Calculated properties

compound & space group & system & method & remark & result \\
\hline
β-silicon nitride & - & Al–Si defect pair (AlSi–SiN), on the N site with 3 Si neighbours at a mean 1.74 Å, net spin 1 μB at charge -1 and 0 μB at charge -2 & r2SCAN & one charge is never the lowest (negative U); the pair isn't bound at some charges; such energies were too low in their lab check & vertical photoluminescence energy for electron capture at charge -1 1.12 eV; E$_{abs}$ for electron photoemission to the conduction band from q = -2 (vertical) 3.10 eV; vertical PL energy, valence band hole captured by the defect at q = -2 1.88 eV; vertical optical ionization energy, hole to the valence band, initial charge state -1 3.87 eV \\
low quartz (silica) & - & F–vacancy defect pair (FO–VO), net spin 1 μB at charge 0 and 0 μB at charge -1, in a metastable form at charge -1 & HSE06 & such energies were too low in their lab check & vertical photoluminescence energy for electron capture at charge 0 0.24 eV; E$_{abs}$ for electron photoemission to the conduction band from q = -1 (vertical) 3.15 eV; vertical PL energy, valence band hole captured by the defect at q = -1 4.67 eV; vertical optical ionization energy, hole to the valence band, initial charge state 0 7.58 eV \\
c-indium oxide & - & Te atom occupying an O lattice site (TeO), net spin 0 μB at charge +2 and 1 μB at charge +1 & r2SCAN & one charge is never the lowest (negative U); the host also self-traps holes; such energies were too low in their lab check & vertical PL energy, valence band hole captured by the defect at q = +1 0.45 eV \\
beta-gallium oxide & C2/m & K atom occupying a Ga lattice site (KGa), on the Ga site with 6 O neighbours at a mean 2.00 Å, net spin 1 μB at charge +1 and 0 μB at charge 0 & HISS & the same atoms are lower as another defect; the host also self-traps holes; such values missed their lab check & vertical PL energy, valence band hole captured by the defect at q = 0 0.37 eV; vertical optical ionization energy, hole to the valence band, initial charge state +1 3.11 eV \\
sapphire (alumina) & - & C atom occupying an Al lattice site (CAl), net spin 1 μB at charge +2 and 0 μB at charge +1 & r2SCAN & such energies were too low in their lab check & vertical photoluminescence energy for electron capture at charge +2 6.09 eV; vertical optical ionization energy, hole to the valence band, initial charge state +2 1.06 eV \\
cubic C (carbon) & Fd$\bar{3}$m & N–H defect pair ($\mathrm{N_{C}}$–$\mathrm{H_{i}}$), net spin 1 μB at charge +1 and 0 μB at charge 0 & HISS & such values missed their lab check & vertical photoluminescence energy for electron capture at charge +1 4.07 eV; E$_{abs}$ for electron photoemission to the conduction band from q = 0 (vertical) 5.50 eV; vertical PL energy, valence band hole captured by the defect at q = 0 0.52 eV; vertical optical ionization energy, hole to the valence band, initial charge state +1 1.95 eV \\
4H-silicon carbide & - & Sc–H defect pair ($\mathrm{Sc_{Si}}$–$\mathrm{H_{i}}$), on the quasi-cubic site of Si, net spin 1 μB at charge -1 and 0 μB at charge -2, in a metastable form at charge -1 & HSE06 & one charge is never the lowest (negative U); such energies were too low in their lab check & vertical photoluminescence energy for electron capture at charge -1 1.14 eV; E$_{abs}$ for electron photoemission to the conduction band from q = -2 (vertical) 2.26 eV; vertical PL energy, valence band hole captured by the defect at q = -2 0.88 eV; vertical optical ionization energy, hole to the valence band, initial charge state -1 2.00 eV \\
hexagonal La2O3 & P-3m1 & Fe on La's site, net spin 5 μB at charge 0 and 4 μB at charge -1 & DD-r2SCAN & such values missed their lab check & vertical photoluminescence energy for electron capture at charge 0 0.97 eV; E$_{abs}$ for electron photoemission to the conduction band from q = -1 (vertical) 4.21 eV \\
GaAs (gallium arsenide) & - & interstitial Ti ($\mathrm{Ti_{i}}$), net spin 2 μB at charge +2 and 3 μB at charge +1 & HSE06 & such energies were too low in their lab check & vertical photoluminescence energy for electron capture at charge +2 0.65 eV; E$_{abs}$ for electron photoemission to the conduction band from q = +1 (vertical) 0.87 eV; vertical PL energy, valence band hole captured by the defect at q = +1 0.48 eV; vertical optical ionization energy, hole to the valence band, initial charge state +2 0.70 eV \\
zincblende boron nitride & - & vacant N site (VN), net spin 1 μB at charge +2 and 0 μB at charge +1 & HISS & such values missed their lab check & vertical photoluminescence energy for electron capture at charge +2 4.36 eV; E$_{abs}$ for electron photoemission to the conduction band from q = +1 (vertical) 6.63 eV; vertical optical ionization energy, hole to the valence band, initial charge state +2 2.29 eV \\
zircon (ZrSiO$_4$) & - & vacant Zr site (VZr), net spin 1 μB at charge -1 and 0 μB at charge -2 & HISS & one charge is never the lowest (negative U); such values missed their lab check & vertical photoluminescence energy for electron capture at charge -1 3.59 eV; E$_{abs}$ for electron photoemission to the conduction band from q = -2 (vertical) 6.89 eV; vertical PL energy, valence band hole captured by the defect at q = -2 0.53 eV; vertical optical ionization energy, hole to the valence band, initial charge state -1 3.83 eV \\
wurtzite AlN & P63mc & Al on N's site, net spin 2 μB at charge 0 and 1 μB at charge -1 & r2SCAN & such energies were too low in their lab check & vertical photoluminescence energy for electron capture at charge 0 0.75 eV; E$_{abs}$ for electron photoemission to the conduction band from q = -1 (vertical) 2.08 eV; vertical PL energy, valence band hole captured by the defect at q = -1 2.82 eV; vertical optical ionization energy, hole to the valence band, initial charge state 0 4.15 eV \\
Si (silicon) & - & substitutional Au adjacent to interstitial vanadium, net spin 2 μB at charge +2 and 1 μB at charge +1 & HSE06 & may be a broken-symmetry spin state; such energies were too low in their lab check & vertical photoluminescence energy for electron capture at charge +2 0.96 eV; vertical optical ionization energy, hole to the valence band, initial charge state +2 0.18 eV \\
ZnO (zinc oxide) & - & Si–vacancy defect pair (SiZn–VO), net spin 1 μB at charge +3 and 0 μB at charge +2 & r2SCAN & one charge is never the lowest (negative U); the pair isn't bound at some charges; such energies were too low in their lab check & vertical photoluminescence energy for electron capture at charge +3 0.21 eV; vertical optical ionization energy, hole to the valence band, initial charge state +3 1.05 eV \\
zinc-blende ZnS & F-43m & vacancy of Zn, net spin 1 μB at charge -1 and 0 μB at charge -2 & HSE06 & one charge is never the lowest (negative U); such energies were too low in their lab check & vertical photoluminescence energy for electron capture at charge -1 2.10 eV; E$_{abs}$ for electron photoemission to the conduction band from q = -2 (vertical) 2.77 eV; vertical PL energy, valence band hole captured by the defect at q = -2 0.61 eV; vertical optical ionization energy, hole to the valence band, initial charge state -1 1.27 eV \\
monoclinic zirconia & P2$_1$/c & Fe atom occupying a Zr lattice site (FeZr), net spin 5 μB at charge +1 and 4 μB at charge 0 & r2SCAN & the spin is unsure; such energies were too low in their lab check & vertical photoluminescence energy for electron capture at charge +1 3.09 eV \\
HfZrO4 & Pc & Ga on Hf's site next to a vacancy of O, on the O site with 2 Hf + 1 Zr neighbours at a mean 2.11 Å, net spin 0 μB at charge +1 and 1 μB at charge 0, in a metastable form at charge +1 & HSE06 & one charge is never the lowest (negative U); such energies were too low in their lab check & vertical photoluminescence energy for electron capture at charge +1 0.35 eV; E$_{abs}$ for electron photoemission to the conduction band from q = 0 (vertical) 2.97 eV \\
zinc-blende CdTe & F-43m & Ru on Cd's site, net spin 1 μB at charge +1 and 2 μB at charge 0, in a metastable form at charge 0 & HSE06 & such energies were too low in their lab check & vertical photoluminescence energy for electron capture at charge +1 0.65 eV; E$_{abs}$ for electron photoemission to the conduction band from q = 0 (vertical) 1.22 eV; vertical PL energy, valence band hole captured by the defect at q = 0 0.29 eV; vertical optical ionization energy, hole to the valence band, initial charge state +1 0.86 eV \\
GaN (gallium nitride) & - & Li–S defect pair (LiGa–SN), net spin 2 μB at charge +1 and 1 μB at charge 0 & DD-r2SCAN & such values missed their lab check & vertical photoluminescence energy for electron capture at charge +1 2.30 eV; vertical optical ionization energy, hole to the valence band, initial charge state +1 1.39 eV \\
MgO (magnesium oxide) & - & Pb atom occupying a Mg lattice site (PbMg), net spin 1 μB at charge +1 and 0 μB at charge 0 & HISS & such values missed their lab check & vertical photoluminescence energy for electron capture at charge +1 2.73 eV; E$_{abs}$ for electron photoemission to the conduction band from q = 0 (vertical) 5.35 eV; vertical PL energy, valence band hole captured by the defect at q = 0 2.46 eV; vertical optical ionization energy, hole to the valence band, initial charge state +1 5.09 eV \\
hafnon (hafnium silicate) & - & Si on the Hf site (SiHf), net spin 2 μB at charge +2 and 1 μB at charge +1 & DD-r2SCAN & the same atoms are lower as another defect; such values missed their lab check & vertical photoluminescence energy for electron capture at charge +2 6.00 eV; E$_{abs}$ for electron photoemission to the conduction band from q = +1 (vertical) 8.54 eV; vertical optical ionization energy, hole to the valence band, initial charge state +2 2.59 eV \\
tetragonal strontium titanate & I4/mcm & Ru atom occupying a Ti lattice site (RuTi), net spin 2 μB at charge 0 and 1 μB at charge -1 & HISS & depends on the cell's size; may include a distortion of the host itself; such values missed their lab check & vertical photoluminescence energy for electron capture at charge 0 0.37 eV; E$_{abs}$ for electron photoemission to the conduction band from q = -1 (vertical) 2.27 eV; vertical PL energy, valence band hole captured by the defect at q = -1 1.78 eV; vertical optical ionization energy, hole to the valence band, initial charge state 0 3.68 eV \\
cubic Y2O3 & Ia-3, #206 & Mn dopant on an Y site, Y site with 6 O ligands, mean bond length 2.28 Å, net spin moment 4 μB when the charge is 0 and 5 μB when it is -1 & HSE06 & the host also self-traps holes; such energies were too low in their lab check & vertical PL energy, valence band hole captured by the defect at q = -1 1.05 eV; vertical optical ionization energy, hole to the valence band, initial charge state 0 4.54 eV \\
monoclinic hafnium oxide & - & Lu–Lu defect pair (LuHf–LuHf), net spin 1 μB at charge +1 and 0 μB at charge 0 & HSE06 & such energies were too low in their lab check & vertical photoluminescence energy for electron capture at charge +1 3.96 eV \\
InP (indium phosphide) & - & As atom occupying an In lattice site (AsIn), net spin 0 μB at charge +2 and 1 μB at charge +1 & HSE06 & such energies were too low in their lab check & vertical photoluminescence energy for electron capture at charge +2 0.45 eV; E$_{abs}$ for electron photoemission to the conduction band from q = +1 (vertical) 0.98 eV; vertical PL energy, valence band hole captured by the defect at q = +1 0.37 eV; vertical optical ionization energy, hole to the valence band, initial charge state +2 0.90 eV \\
rutile titanium dioxide & - & Ru atom occupying a Ti lattice site (RuTi), net spin 1 μB at charge +3 and 2 μB at charge +2 & DD-r2SCAN & depends on the cell's size; such values missed their lab check & vertical photoluminescence energy for electron capture at charge +3 2.28 eV \\
monoclinic InGaZnO$_4$ (IGZO) & P2/m & Al–Li defect pair (AlZn–LiZn), with its cations ordered, net spin 1 μB at charge +1 and 0 μB at charge 0 & HISS & such values missed their lab check & vertical photoluminescence energy for electron capture at charge +1 1.62 eV; vertical optical ionization energy, hole to the valence band, initial charge state +1 2.43 eV \\
Ge (germanium) & - & divacancy (V2) (VGe–VGe), net spin 2 μB at charge -2 and 1 μB at charge -3 & HISS & the spin is unsure; a lower electronic state was found; such values missed their lab check & vertical photoluminescence energy for electron capture at charge -2 0.22 eV; E$_{abs}$ for electron photoemission to the conduction band from q = -3 (vertical) 0.45 eV; vertical PL energy, valence band hole captured by the defect at q = -3 0.62 eV; vertical optical ionization energy, hole to the valence band, initial charge state -2 0.84 eV \\
hexagonal germanium dioxide & - & vacant O site (VO), net spin 1 μB at charge +1 and 0 μB at charge 0, in a metastable form at charge +1 & r2SCAN & one charge is never the lowest (negative U); such energies were too low in their lab check & vertical photoluminescence energy for electron capture at charge +1 2.16 eV; vertical optical ionization energy, hole to the valence band, initial charge state +1 2.05 eV \\